Computed values

Si(001)-(2×1):H surface with SB steps of the rebonded type, bare only at the reaction site, reaction GeH3* + H* → GeH2* + H2(g) (elimination from an adsorbed fragment; the group's H leaves with the other site's H, and its Ge atom bonds to that site) at two neighbouring rebonded atoms at a step's foot (Si-GeH3 and Si-H), 4.73 nm² supercell | transition-state theory on HSE06-D3(BJ)//r²SCAN+rVV10 (remark: not checked against measurements) | log10 k (k in s⁻¹) at 400 °C -7.2 | log10 k (k in s⁻¹) at 600 °C -2.6 | log10 k (k in s⁻¹) at 800 °C 0.3 | log10 k (k in s⁻¹) at 1000 °C 2.4
proton-assisted ligand exchange of aqueous [WO2(OH)2(H2O)2] with Cl⁻ ([WO2(OH)2(H2O)2] + Cl⁻ + H⁺ ⇌ [WO2Cl(OH)(H2O)2] + H2O) | ωB97M-V/SMD//B3LYP-D4 with 12 explicit outer waters (remark: not checked against measurements, and ωB97M-V/SMD's mean absolute error on binding constants is 1.8 log units) | logarithmic equilibrium constant log K at 25 °C -2.5 | standard Gibbs free energy of reaction at 25 °C 14.1 kJ mol⁻¹